Calculated properties

* TiZr2N3 (space group P-3m1), neutral N vacancy (next to 6 Zr), 24-atom cell: PBE mean outward shift of the defect site's first shell of neighbours 0.036 Å, largest shift of a host atom 0.036 Å
* Bi2InSbS2Te4, sheet: r2SCAN lattice constant a 4.190 Å, lattice constant b 7.409 Å, height between the outermost atoms 6.861 Å
* intermetallic Zr3Ag (space group P4/mmm), Zn_Ag, under -1% of biaxial strain in the (001) plane, 1 in 8: PBEsol lattice constant a 4.301 Å, lattice constant c 4.385 Å, mean distance from the doped site to its 12 nearest neighbours 3.028 Å, change in volume per atom -0.366 %
* HfSnO4 (space group Cmmm), Bi substituting for Sn, under +1.6% of biaxial strain in the (100) plane ({110} on the underlying tetragonal axes), 1 in 4: revPBE (remark: doubtful: it includes the strain energy of another functional's geometry) substitution energy 2.25 eV
* fluorite-type PtAl2 (space group Fm-3m), (110) surface, 12.5 Å film: PBEsol (remark: doubtful: the k-mesh, or the interpolation on it, may be too coarse) density of states within about 0.2 eV of the Fermi level 0.423 states/eV per atom
* HfSnGe3SiN8 (space group Pm): PBE mean distance from Sn to its 4 nearest neighbours 2.040 Å, mean distance from Hf to its 4 nearest neighbours 2.008 Å
* (11-20)-oriented ordered PbTe0.5S0.5 surface (space group R-3m), 4.4 Å film: PBE ionization energy 4.78 eV
* W2MoS3Se3 (space group Cm), 2D sheet, 2 layers: PET-OMat-S+D3(BJ) (machine-learned potential) cleavage energy 0.55 J/m2